First-principles data

1. ordered HfSe1.5S0.5 (space group Cm), two-dimensional crystal, 3-layer-thick film: PBE+D3(BJ) ionization potential 5.56 eV
2. titanium(II) selenide, (100) slab, thickness of about 10 Å, with substitution of the outermost Se by S: vdW-DF2 work function 4.72 eV
3. rock-salt vanadium(IV) carbide (space group Fm-3m), B_C center, substituted fraction x = 1/16: r2SCAN lattice constant a 4.156 Å, mean distance from the doped site to its 6 nearest neighbours 2.119 Å, change in volume per atom 0.523 %
4. ordered Na0.5Li0.5NbO3 (space group C2/c): PBEsol elastic Debye temperature 362.1 K
5. W5Mo2C7 (space group Cm), neutral W vacancy (site 4 of 5), 42-atom cell, from the pure elements: PBE formation energy 5.67 eV
6. ordered TiSi0.5Ge0.5 (space group Pmmm), In_Si center, substituted fraction x = 1/8: PBE lattice constant a 3.701 Å, lattice constant b 3.823 Å, lattice constant c 4.444 Å, mean distance from the doped site to its 12 nearest neighbours 2.889 Å, change in volume per atom 1.752 %
7. wurtzite zinc telluride(10-10) surface (space group P63mc), d_slab = 7.5 Å: PBE mean distance to the nearest neighbour 2.602 Å, distance between the film's outermost nuclei 5.519 Å, shortest distance between two atoms 2.557 Å
8. Ba3CdF8 (space group Pm), neutral V_F center (site 6 of 8), 24 atoms/cell: PW91 (remark: doubtful) net spin moment of the cell 0.226 μB, largest spin moment on one atom 0.029 μB
9. C5Mo4Ti4 (space group Cm), Mg_Ti center (site 2 of 3), substituted fraction x = 1/8: PBE substitution energy 1.79 eV
10. AlInN6Sc4 (space group Cmmm), neutral V_N center (site 2 of 4), 24 atoms per supercell, pure elements as reference: WC (remark: doubtful: it includes the strain energy of another functional's geometry) formation energy 1.86 eV
11. Ge8MoTiW2 (space group Pm): PET-MAD-S 1.6 (machine-learned potential) bulk modulus 148 GPa
12. β-trisilicon tetranitride(0001) surface (space group P63/m), d_slab = 5.8 Å: HSE06@PBE theoretical band gap 3.72 eV [measured: bulk Si3N4 (γ, spinel, Fd-3m): band gap = 5.05 eV (direct)]